Calculated properties

## NiCu5 (P-3m1), (11-20) surface, 3.8 Å film
PBEsol results
surface energy σ: 2.08 J/m^2

## BaSi2 (P6/mmm), (10-11) surface, 17.3 Å film
MACE-MPA-0 (machine-learned potential) results
surface energy σ: 0.37 J/m^2

## TaHfC₂(100) surface (P4/nmm), 9.6 Å film
r2SCAN+SOC results
remark: doubtful: it includes the strain energy of another functional's geometry
surface energy σ: 3.57 J/m^2

## Ni₂MgH₃(110) surface (Cmce), 4.0 Å film
r2SCAN results
surface energy σ: 1.03 J/m^2

## Ir₃Mn(111) surface (Pm-3m), 4.4 Å film
r2SCAN results
surface energy σ: 2.19 J/m^2

## ScSeS(001) surface (C2/m), 15.1 Å film
r2SCAN results
surface energy σ: 0.37 J/m^2

## Rb2H2Te (C2/c), (010) surface, 8.9 Å film
LDA results
remark: doubtful: it includes the strain energy of another functional's geometry
surface energy σ: 0.25 J/m^2

## CsKS (P4/nmm), (100) surface, 10.1 Å film
HSEsol results
remark: doubtful: it includes the strain energy of another functional's geometry
surface energy σ: 0.22 J/m^2